Compound & Symmetry & Case & Functional & Remark & Result & experiment \\
\hline
3C-SiC & F4̄3m, no. 216 & As-for-Si substitution (AsSi) & r2SCAN with HSE06 band edges + a hydrogenic model with r2SCAN's band mass & this method missed its lab check & (+/0) level relative to the valence band maximum 2.19 eV; donor ionization energy (+/0) 0.04 eV & SiC (4H, P63mc): defect level below the conduction band = 67 meV (for As, donor, hexagonal site, Hall effect), defect level below the conduction band = 127 meV (for As, donor, cubic site) \\
gaseous WOCl & - & name: chlorooxotungsten & PBE0-D3(BJ)//ωB97X-D3(BJ) & the doublet is spin-contaminated, so the true gap may differ much & doublet–quartet electronic energy gap (E_D − E_Q) 0.55 eV & - \\
Si(111), with one H on each top Si atom & - & etch step (*Si)2SiF2 + F2(g) → (*Si)SiF3 + *SiF (F2 breaking the Si-Si back bond; once the site has reacted with 1 HF), 1.15 nm² cell & ωB97M-V//r2SCAN+rVV10 & not checked against measurements & reaction energy relative to the separated reactants, at the most favorable site found -7.75 eV & - \\
Rh & Fm3̄m, no. 225 & freestanding 1.14 nm thick membrane with (100) surface orientation, made, thickness: 6 atomic layers, top-side adsorbate: ordered N at 6.9 atoms/nm², temperature: 300 K, transport direction: [001] & PBEsol on rescaled r2SCAN geometries & not checked against measurements & width-normalised Sharvin conductance G_Sh/W 23.1 G₀/nm; Sharvin conductance per unit area 1.58 ×10¹⁵ S/m²; ballistic conductance per unit area relative to bulk 0.660; (σ/τ)/(σ/τ)_bulk at equal constant τ 0.384; ballistic conductance ratio G/G_clean (same crystallographic direction) 0.820 & - \\
gaseous InF⁻ & - & doublet, anion of: indium monofluoride & ωB97X-D3(BJ) & - & zero point energy (ZPE) 0.026 eV; vibrational wavenumber in the harmonic approximation 420 cm-1 & - \\
cyclo[CH₂CH₂CH₂CHCH]* → cyclo[CH₂CH₂CHCHCH]* + H* on Si-terminated PtSi(011) (b < a < c) & - & - & RPBE//rev-vdW-DF2 & not checked against measurements & ΔE_rxn (species adsorbed separately) 0.03 eV & - \\
AlH(CH₃)I adsorbed on an aluminum-terminated γ-TiAl(110) slab & - & - & r2SCAN+rVV10//rev-vdW-DF2 & the same calculation in rev-vdW-DF2 missed its lab check on binding energies; some starts fell apart, so it may be short-lived; the slab's lower magnetic state isn't used & harmonic-oscillator adsorption free energy at 10 Pa, 200 °C -0.72 eV; harmonic-oscillator adsorption free energy at 10 Pa, 300 °C -0.44 eV; harmonic-oscillator adsorption free energy at 10 Pa, 400 °C -0.17 eV & - \\
amorphous In-Zn oxide (In:Zn = 1:1) & - & O atom (bonded to 3 In and 1 Zn; 2.59 Å from the defect) at an O vacancy holding two H (charge +2; as one H on metal and a hydroxyl; the missing O was bonded to 2 In and 1 Zn; nearest metals Zn at 1.9 Å, In at 2.0 Å, In at 2.3 Å, In at 3.2 Å and In at 3.4 Å) & LAK on r2SCAN geometries & such values missed their lab check; a learned potential made the glass & C_Q (e²qQ/h) of ¹⁷O -2.23 MHz & - \\
a-HfO₂ with a surface OH coverage of 6.7 per nm² & - & (cyclopentadienyl)tris(dimethylamido)hafnium adsorbed on a full inhibitor layer of aniline (bound by aniline + OH* → C6H6N* + H2O; 4.2 per nm²), less one molecule per cell,, A = 1.19 nm² per cell & r2SCAN+rVV10 & not checked against measurements; one patch of a glass that a learned potential made & E_ads of the molecule (negative = bound) -0.81 eV & - \\
a-Ga₂O₃ & - & Ga atom (bonded to 4 O at 1.82 to 1.85 Å), defect-free, melt-quenched sample 3 & r2SCAN with semicore states & such values missed their lab check; a learned potential made the glass; the sign means little, as η is near 1 & C_Q (e²qQ/h) of ⁷¹Ga -3.3 MHz & - \\
alpha-GaN & - & Pb-for-Ga substitution (PbGa), q = +1, without phonon-carrier scattering, orientational average & PBEsol (partly with r2SCAN force constants) + T-matrix and Boltzmann transport & the same calculation in r2SCAN missed its lab check on dopants that give free carriers; the defect's scattering is probably a little low; from a small supercell, whose images affect the defect strongly & n_defect for a 10% reduction in κ_L at 300 K 3.4e+18 per cm³; n_defect for a 50% reduction in κ_L at 300 K 6.4e+19 per cm³ & - \\
bare NiAl(110) surface & - & surface Al atom (bonded to 6 Ni and 2 Al, and to O of the adsorbate; 0.2 Å above the adsorbate-free surface's top heavy atom) beside intact adsorbed AlMe2(OiPr), adsorbed at a surface density of 1.08 × 10¹⁴ per cm² & r2SCAN on r2SCAN+rVV10 geometries & - & net Bader charge of the aluminum atom in the ground state 1.87 e; Bader charge on core-ionised Al, counting the hole's positive charge 0.54 e & - \\
β-Si₃N₄ & - & C–O complex (CN–ON), q = 0, point group Cs & HSE06 at r2SCAN's lattice & - & average C–Si bond length over 3 bonds to the defect C 1.741 Å; average O–Si bond length over 2 bonds to the defect O 1.761 Å & - \\
ordered InAs₀.₂₅P₀.₇₅ & P4̄3m, no. 215 & Sb-for-P substitution (SbP), alloy with ordered site occupancies & r2SCAN+rVV10 with HSE06 band edges & - & only stable charge state q 0.00 e & - \\
gaseous SiH2(N(CH3)2)(OCH3) & - & - & ωB97X-D3(BJ) & - & molecular dipole moment 1.98 D & - \\
the gas-phase dissociation CrBr → Cr + Br & - & - & r2SCAN-D4//ωB97X-D3(BJ) & not checked against measurements; includes a large, rough spin-orbit shift & dissociation energy at 0 K 3.28 eV & - \\
amorphous SiO2 with 4.1 Si-CH3 per nm² & - & etch step (*O)3Si(CH3) + H2O(g) → (*O)3Si(OH) + CH4(g) (H2O replacing CH3), at the Si that starts bonded to O at 1.62, O at 1.64, O at 1.67 and C at 1.85 Å, whose 1.85 Å bond breaks, 1.45 nm² cell & r2SCAN+rVV10 & this method missed its lab check on barriers; may include the release of crowding strain; one patch of a glass that a learned potential made; one site of one small amorphous model & activation energy from the adsorbed state 2.04 eV; TS energy relative to isolated reactants 1.67 eV; backward barrier from the surface-bound products 3.11 eV & - \\
SiHCH₃ on the Ru/Si-terminated CsCl-type RuSi(110) surface & - & - & rev-vdW-DF2 & - & net Bader charge of the adsorbate 0.35 e; ΔWF on adsorption, 0.97 nm² per adsorbate -0.75 eV; top harmonic vibrational frequency of the adsorbed species 3040 cm-1 & - \\
single CO molecule on a suspended graphene membrane with one hydrogen-passivated pore (six atoms of one ring removed, 6 edge sites, one H per site) & - & at the penetration transition state & r2SCAN+rVV10 & - & O-C bond length in the molecule 1.142 Å; pore dilation (average lateral displacement of the closest sheet atoms away from the guest species) 0.08 Å; maximum displacement of the membrane atoms 1.14 Å; ΔE_def of the membrane 0.59 eV; total magnetic moment 0.00 μB & - \\
fluorinated α-Al₂O₃ (0001) surface with an F coverage of 15.3 nm⁻² & - & reaction Al* + 3 F* + 2 NH3(g) → Al vacancy + AlF3(NH3)2(g) at a top Al atom (originally bonded to 3 O and 3 F), surface area of 1.37 nm² per cell & HSE06-D3(BJ)//r2SCAN+rVV10 & not checked against measurements & energy of the overall reaction per atom removed 1.89 eV & - \\
amorphous InGaZnO₄ generated with a cooling rate of 3 K/ps & - & Zn atom (bonded to 4 O; 2.99 Å from the defect) at interstitial H (charge +1; as a hydroxyl; nearest metals Zn at 2.3 Å, Ga at 2.4 Å, In at 2.5 Å, In at 2.8 Å and Zn at 3.0 Å) & r²SCAN & not checked against measurements; a learned potential made the glass; includes a lasting rearrangement of the glass; without the cell's charged background, about 0.2 eV higher per unit of positive charge; with the core hole its sign may differ & initial-state Zn 1s core-level shift (CLS) from the mean Zn binding energy in the defect-free film -0.05 eV; change in the atom's initial-state Zn 1s binding energy on introducing the defect 0.09 eV & - \\
AlSb & F-43m & Ru on Al's site & r2SCAN+rVV10 with HSE06 band edges & spin-orbit coupling matters here, and is left out; less sure for a partly filled d or f shell; a charge may not be stable & acceptor ionization energy (0/-) 1.26 eV; (0/-) level's depth below the conduction band minimum 0.49 eV; (-/2-) level relative to the valence band maximum 1.35 eV; (-/2-) level's depth below the conduction band minimum 0.41 eV & - \\
Sn at the Mo(110)/α-quartz SiO₂(0001) coincidence interface with O-terminated SiO₂ & - & 1.19 nm² of interface per solute atom, surface cell ratio 17:6, relative rotation 4.7°, residual SiO₂ strain -0.9% / -4.3% & RPBE & the same calculation in r2SCAN missed its lab check; an idealized interface, with no sites tried inside the SiO2; the partner has distorted; the conductor would break within itself first; the fracture surfaces are metastable; the bare oxygen-rich face may have a lower form & Rice-Wang change in cleavage work per impurity atom (negative when embrittling), impurity left on the Mo side of the cleaved interface -3.16 eV & - \\
NaCl-type MgO with 1 Be substituted for Mg per 16 formula units & - & biaxially strained (001) film, ε = -1%, Cm structure, pseudocubic axes a_pc ≤ b_pc & PBEsol on r2SCAN+rVV10 geometries & this method missed its lab check & aa component of the electronic dielectric tensor 3.16; ion-clamped dielectric constant along b 3.16; high-frequency dielectric constant along c 3.19 & - \\